Simulation summary

Compound & Symmetry & Theory & Share of sunlight that a flat surface absorbs [%] & Plasmonic quality −ε1/ε2 at 633 nm & Reflectance at 633 nm [%] & Transmittance of daylight through a film 10 nm thick [%] & Contrast of the reflectance between polarisations at 633 nm [points] & Ratio of the second-greatest to the greatest of the three principal plasma energies \\
\hline
cubic BaSb$_{3}$ & Pm-3m & r2SCAN+rVV10 & 22 & 1.61 & 80 & 32 & 0 & 1 \\